DFT results

At the HSE06-D3(BJ)//r2SCAN+rVV10 level, the etch step (*N)3SiF + Cl(g) → (*N)2SiClF + *N• (Cl• breaking the Si-N back bond, from the Si side) on F/NH-terminated a-Si3N4 (4.3 F/nm², 4.3 NH/nm²) (initial bond lengths at the reacting Si: Si–F 1.58, Si–N 1.73, 1.77 and 1.80 Å, cleaved bond 1.80 Å, 1.16 nm² supercell) (remark: this method missed its lab check on barriers; a barrierless path may exist; a lower path may exist; for an etchant aimed at that atom, though a free one may go elsewhere; its edge-sharing tetrahedra may be unusually reactive; one patch of a glass that a learned potential made; one site of one small amorphous model; semilocal DFT tends to lower or remove radicals' barriers; the surface is metastable, as it has a lower form; without the halogen atom's spin-orbit coupling) shows a transition-state energy (relative to the separated reactants) of 0.23 eV.
According to PBE0-D3(BJ) on r2SCAN+rVV10 geometries, the reaction B-N + CH3OH → B-OCH3 + H-N of one molecule with one B-N bond in H-containing amorphous SiBCN (8 at.% H, simulated as Si28B24N54C8H10) (minimum from a search over such bonds) (remark: barely checked against measurements; the glass is a bond-switching model; this glass's gap and easiest reactions may be those of defects; probably about 0.2 eV too low, to judge by coupled cluster on molecules; the molecule may have easier ways to react; the attacked bond doesn't fully break) has a transition-state energy (relative to the free gas and the empty glass) of -0.77 eV.
At the r2SCAN+rVV10 level, the reaction Si-Si + H2S → Si-SH + H-Si of one molecule with one Si-Si bond in H12Si108 model of a-Si:H with 10% H (minimum from a search over such bonds) (remark: barely checked against measurements; a learned potential made the glass; some cells of the glass have a lower form; probably about 0.2 eV too low, to judge by coupled cluster on molecules) shows a transition-state energy (relative to the free gas and the empty glass) of 0.43 eV.
According to PBE0-D3(BJ) on r2SCAN+rVV10 geometries, the reaction Si-O + H2 → Si-H + H-O of one molecule with one Si-O bond in amorphous phase of Hf2Si2O5N2 (at one 1.63 Å bond picked for a low product, with the attacked Si bonded to 1 O and 3 N, and the leaving O to 1 Si and 2 Hf at angles of 123° and 126° to the bond) (remark: barely checked against measurements; a learned potential made the glass; probably about 0.2 eV too low, to judge by coupled cluster on molecules; the search is unsure in glasses with a metal; the highest of 2 saddles; a higher saddle may lie on the way) has a transition-state energy (relative to the free gas and the empty glass) of 3.31 eV and an activation barrier (from the molecule's lowest state beside the bond) of 3.57 eV.
At the r2SCAN+rVV10 level, the reaction CoCp(CO)2 → Co(C5H5)(CO)* + CO* (dissociative adsorption) on clean Ti(0001) (lateral cell area of 1.19 nm²) (remark: this method missed its lab check on barriers; r2SCAN+rVV10's magnetism here may be an artefact) shows a transition-state energy (relative to the separated reactants) of -6.59 eV and a reverse barrier of 0.10 eV.
At the RPBE//r2SCAN+rVV10 level, the reaction Mg(C5H5)2(g) → MgC5H5* + C5H5* (dissociative adsorption; MgC5H5 goes to the As atom and C5H5 to the Al atom) at two bonded surface atoms (bare Al and bare As) on AlAs(110) clean surface (lateral cell area of 1.36 nm²) (remark: r2SCAN+rVV10 missed its lab check on barriers; the saddle covers only part of the step) shows a transition-state energy (relative to the separated reactants) of 0.32 eV.
According to r2SCAN+rVV10, the reaction O-Ti(C5H5)(NMe2)2* + O3 → O-Ti(NMe2)2(C5H5O3)* (oxidant's insertion; following O-H* + TiCp(NMe2)3 → O-Ti(C5H5)(NMe2)2* + HNMe2; the grafted Ti is bonded to one O of the surface) on silanol-terminated SiO2(101) in the α-cristobalite structure, α_OH = 4.9 OH/nm² (single silanols only) (lateral cell area of 1.63 nm²) (remark: not checked against measurements; a higher saddle may lie on the way; one determinant describes ozone poorly) has a transition-state energy (relative to the separated reactants) of -0.29 eV and a reverse barrier of 0.72 eV.
According to rev-vdW-DF2 on r2SCAN+rVV10 geometries, the reaction Si-C + H2S → Si-SH + H-C of one molecule with one Si-C bond in Si32C16O48H32 supercell representing OSG (SiCOH) with one CH2 bridge per three oxygen bridges (one site picked for a low-lying TS, d(Si–C) = 1.85 Å, attacked Si bound to 2 O + 2 C, leaving C to 2 H + 2 Si, ∠Si–C–X = 106°, 111°, 114°) (remark: barely checked against measurements; the glass is a bond-switching model; probably about 0.2 eV too low, to judge by coupled cluster on molecules) has a transition-state energy (relative to the free gas and the empty glass) of 1.74 eV and an activation barrier (from the molecule's lowest state beside the bond) of 2.31 eV.